DFT results

Task: estimate the r²SCAN+rVV10 result for SbBr3 in P-31m.
Answer: G_Hill 6.51 GPa, aggregate Young's modulus Y (VRH) 16.68 GPa, elastic stiffness constant C11 29.41 GPa, elastic stiffness constant C12 11.52 GPa and elastic stiffness constant C13 4.61 GPa